First-principles data

SevenNet-0 (machine-learned potential) gives tetragonal Sr2TiPbO6 (P4/mmm) a bulk modulus of 130 GPa. PBEsol gives rhombohedral HfPd3 (R-3m) a density of states within about 0.4 eV of the Fermi level of 0.203 states/eV per atom. PBEsol predicts that a sheet of BiSbSeTe2 (+1.5% uniaxial strain in its plane, at right angles to a shortest lattice vector) has a computed smallest direct gap of 0.902 eV. MACE-MPA-0 (machine-learned potential) predicts that tetragonal HfV2H4 (I41/a) (+2% biaxial strain in (100), no Poisson relaxation) has an energy relative to the unstrained cell of 7.852 meV/atom and a mean in-plane stress, positive in tension of 7.328 GPa. MACE-MPA-0 (machine-learned potential) predicts that hexagonal La2O3 (P-3m1) has a shear modulus (Hill average) of 33.44 GPa, a Young's modulus (Hill average) of 90.81 GPa, an elastic constant C11 of 182.7 GPa, an elastic constant C12 of 110.9 GPa, an elastic constant C13 of 71.61 GPa and an elastic constant C33 of 122.9 GPa. r2SCAN predicts that orthorhombic CrMnTe2 (Pmma) (initial space group: Pmma) (remark: doubtful: it relaxed to a cell whose proportions differ from the given one's by over 8%) has a density of states within about 0.2 eV of the Fermi level of 0.419 states/eV per atom, a spin polarisation near the Fermi level of 54.34 % and a largest spin moment on one atom of 4.398 μB. PBEsol gives ZrTiO4 (Pmn21) (remark: doubtful) a hole mass (harmonic mean over directions) of 4.410 m_e. PBEsol gives orthorhombic BaSrTi2O6 (Pmm2) ((100) plane strained biaxially by +0.5%) a lattice constant a of 3.920 Å, a lattice constant b of 7.900 Å, a lattice constant c of 4.000 Å, a density of 5.585 g/cm³, a mean distance to the nearest neighbour of 2.076 Å and a shortest distance from O to its first shell of neighbours of 1.858 Å. r2SCAN gives triclinic Ca2MgH4Sb2O10 (P-1) (remark: doubtful: it includes the strain energy of another functional's geometry) an energy of formation of -1.95 eV per atom. PBEsol predicts that rhombohedral MgGeSb2 (R-3m) has a density of states within about 0.2 eV of the Fermi level of 0.541 states/eV per atom and a mean Fermi velocity of 7.700 10⁵ m/s. r2SCAN+D3(BJ) predicts that WMoSSe3 (P3m1) has an energy of formation of -0.75 eV per atom. PBEsol predicts that orthorhombic MnPtNi2 (Cmmm) (remark: not the ground state) has a volume of 12.3 Å³ per atom. PET-OMat-S (machine-learned potential) gives monoclinic W3Mo5N8 (Cm) a volume of 10.2 Å³ per atom. PBEsol predicts that orthorhombic HfCoNiSi2 (Cmme) has an energy of formation of -0.81 eV per atom. PBEsol gives rhombohedral La2NiZnO6 (R-3) a lowest optical phonon at the zone centre (negative if imaginary) of 69.08 cm⁻¹. PET-OMAD-S (machine-learned potential) predicts that monoclinic Pb4IBr7 (Cm) has a bulk modulus of 16 GPa.